First-principles data

[rev-vdW-DF2] Mg_5 cluster on monolayer MoSe2, unreacted adsorbed state (remark: the same calculation in r2SCAN+rVV10 missed its lab check): energy of the non-flat (heaped or upright) geometry referenced to the flat-lying geometry = 0.46 eV
[r2SCAN+rVV10] Pd_6/RuO2(110) (clean surface), unreacted adsorbed state (remark: this method missed its lab check; the slab's magnetism may be an artefact): energy of the non-flat (heaped or upright) geometry referenced to the flat-lying geometry = -0.31 eV
[PBEsol] 3-atom antimony cluster supported on β-Si3N4(10-10) bearing 4.5 NH2 and 4.5 NH per square nanometre, unreacted adsorbed state (remark: the same calculation in r2SCAN+rVV10 missed its lab check): energy of the non-flat (heaped or upright) geometry referenced to the flat-lying geometry = -0.11 eV
[HSE06+D3(BJ)//r2SCAN+rVV10] Pd6 on S-deficient monolayer MoS2 (freestanding, one S vacancy per 16 top S sites), unreacted adsorbed state (remark: the same calculation in r2SCAN+rVV10 missed its lab check; the flat form isn't level): energy of the non-flat (heaped or upright) geometry referenced to the flat-lying geometry = -0.50 eV
[rev-vdW-DF2] Nb_5 adsorbed on TMS-functionalized α-cristobalite SiO2(101) (2.4 O-TMS and 2.4 OH groups per nm²), unreacted adsorbed state (remark: the same calculation in r2SCAN+rVV10 missed its lab check; may include a change of the surface itself; an atom lies within the surface; the two forms lie at unlike depths, so it's no preference of shape; rests on an intact structure that is metastable against reacting with the surface; the flat form isn't level): energy of the non-flat (heaped or upright) geometry referenced to the flat-lying geometry = -2.12 eV
[rev-vdW-DF2] In_n cluster (n = 5) adsorbed on a 1T-phase SnS2 monolayer, unreacted adsorbed state (remark: the same calculation in r2SCAN+rVV10 missed its lab check): energy of the non-flat (heaped or upright) geometry referenced to the flat-lying geometry = 0.28 eV
[r2SCAN+rVV10] Sb_3 on clean Ge(100)-p(2×2) with buckled dimers, unreacted adsorbed state (remark: this method missed its lab check): energy of the non-flat (heaped or upright) geometry referenced to the flat-lying geometry = 0.55 eV
[PBEsol] Mg_2/InP(110) (clean surface), unreacted adsorbed state (remark: the same calculation in r2SCAN+rVV10 missed its lab check; the flat form isn't level): energy of the non-flat (heaped or upright) geometry referenced to the flat-lying geometry = 0.81 eV
[PBEsol] 3-atom Sb cluster on TiN(111) terminated by a complete F layer at the positions of the next N layer, unreacted adsorbed state (remark: the same calculation in r2SCAN+rVV10 missed its lab check; an idealized termination): energy of the non-flat (heaped or upright) geometry referenced to the flat-lying geometry = 0.00 eV
[PBEsol] a 4-atom Mg cluster on monolayer 1T-PtSe2, unreacted with the surface (remark: the same calculation in r2SCAN+rVV10 missed its lab check; rests on an intact structure that is metastable against reacting with the surface; the flat form isn't level): energy of the non-flat (heaped or upright) geometry referenced to the flat-lying geometry = 0.01 eV
[r2SCAN+rVV10] Co_4/RuAl(110) (clean surface), unreacted adsorbed state (remark: this method missed its lab check; a larger cell may hold a lower, longer shape; the program warned about an electronic state; the slab's magnetism may be an artefact): energy of the non-flat (heaped or upright) geometry referenced to the flat-lying geometry = 1.46 eV
[r2SCAN+rVV10] 2-atom Zn cluster on clean W2N(001) in the tetragonal β-Mo2N structure type, unreacted adsorbed state (remark: this method missed its lab check; the program warned about an electronic state; the slab's magnetism may be an artefact; the surface is metastable, as it has a lower form): energy of the non-flat (heaped or upright) geometry referenced to the flat-lying geometry = 1.13 eV
[r2SCAN+rVV10] In_5 cluster on the clean distorted cubic TaN(100) surface, unreacted adsorbed state (remark: this method missed its lab check; the slab's magnetism may be an artefact; a soft, vacancy-free slab, unlike the real crystal): energy of the non-flat (heaped or upright) geometry referenced to the flat-lying geometry = 0.38 eV
[HSE06+D3(BJ)//r2SCAN+rVV10] W_2 cluster on the clean m-WO3(001) surface, unreacted adsorbed state (remark: the same calculation in r2SCAN+rVV10 missed its lab check; an atom lies within the surface; may include a change of the surface itself; rests on an intact structure that is metastable against reacting with the surface): energy of the non-flat (heaped or upright) geometry referenced to the flat-lying geometry = -0.06 eV
[r2SCAN+rVV10] adsorbed 5-atom W cluster on the clean hexagonal La2O3 (0001) facet, unreacted adsorbed state (remark: this method missed its lab check; the flat form isn't level): energy of the non-flat (heaped or upright) geometry referenced to the flat-lying geometry = -0.57 eV
[rev-vdW-DF2] 4-atom Rh cluster on hydroxylated monoclinic HfO2(-111), with 2.3 terminal OH and 2.3 bridging OH per nm², unreacted adsorbed state (remark: the same calculation in r2SCAN+rVV10 missed its lab check; rests on an intact structure that is metastable against reacting with the surface; the flat form isn't level): energy of the non-flat (heaped or upright) geometry referenced to the flat-lying geometry = -0.96 eV
[HSE06+D3(BJ)//r2SCAN+rVV10] 2-atom Sb cluster adsorbed on H-passivated Si(100)-2×1, one H bonded to every dimer atom, unreacted adsorbed state (remark: the same calculation in r2SCAN+rVV10 missed its lab check; rests on an intact structure that is metastable against reacting with the surface): energy of the non-flat (heaped or upright) geometry referenced to the flat-lying geometry = -0.05 eV
[r2SCAN+rVV10] Mn_3/MgO(100) (clean surface), unreacted adsorbed state (remark: this method missed its lab check): energy of the non-flat (heaped or upright) geometry referenced to the flat-lying geometry = 0.22 eV
[PBEsol] cluster of 6 antimony atoms on the tungsten (110) surface with half a monolayer of oxygen ordered (2×1) in threefold hollow sites, unreacted adsorbed state (remark: the same calculation in r2SCAN+rVV10 missed its lab check; the flat form isn't level): energy of the non-flat (heaped or upright) geometry referenced to the flat-lying geometry = 0.78 eV
[RPBE] a 6-atom Mn cluster on bare TiC(100), unreacted with the surface (remark: the same calculation in r2SCAN+rVV10 missed its lab check): energy of the non-flat (heaped or upright) geometry referenced to the flat-lying geometry = 0.17 eV
[r2SCAN+rVV10] a 2-atom Sb cluster on bare CoSi2(111), ending in a Si-Co-Si trilayer, unreacted with the surface (remark: this method missed its lab check): energy of the non-flat (heaped or upright) geometry referenced to the flat-lying geometry = 2.91 eV
[rev-vdW-DF2] a 2-atom Ru cluster on fluorinated α-Al2O3(0001), with 15.3 bridging F per nm², unreacted with the surface (remark: the same calculation in r2SCAN+rVV10 missed its lab check): energy of the non-flat (heaped or upright) geometry referenced to the flat-lying geometry = -0.01 eV
[r2SCAN+rVV10] Mn_6/GaAs(110) (clean surface), unreacted adsorbed state (remark: this method missed its lab check; a larger cell may hold a lower, longer shape; rests on an intact structure that is metastable against reacting with the surface; its magnetic state differs between methods; the flat form isn't level): energy of the non-flat (heaped or upright) geometry referenced to the flat-lying geometry = 0.15 eV
[r2SCAN+rVV10] cluster of 4 tin atoms on the molybdenum (110) surface with half a monolayer of oxygen ordered (2×1) in threefold hollow sites, unreacted adsorbed state (remark: this method missed its lab check; a larger cell may hold a lower, longer shape): energy of the non-flat (heaped or upright) geometry referenced to the flat-lying geometry = 0.60 eV
[r2SCAN+rVV10] Nb cluster with 4 atoms on Pt(111), unreacted adsorbed state (remark: this method missed its lab check; the program warned about an electronic state): energy of the non-flat (heaped or upright) geometry referenced to the flat-lying geometry = 1.29 eV
[RPBE] 2-atom Sb cluster on Ru(0001) covered by a full monolayer of H in fcc hollow sites, unreacted adsorbed state (remark: the same calculation in r2SCAN+rVV10 missed its lab check): energy of the non-flat (heaped or upright) geometry referenced to the flat-lying geometry = 1.96 eV
[PBEsol] W_4 cluster supported on bare rutile TiO2(110), unreacted adsorbed state (remark: the same calculation in r2SCAN+rVV10 missed its lab check; depends on the slab's thickness): energy of the non-flat (heaped or upright) geometry referenced to the flat-lying geometry = 0.29 eV
[r2SCAN+rVV10] a 4-atom In cluster on Rh(111), unreacted with the surface (remark: this method missed its lab check; the slab's magnetism may be an artefact): energy of the non-flat (heaped or upright) geometry referenced to the flat-lying geometry = 1.37 eV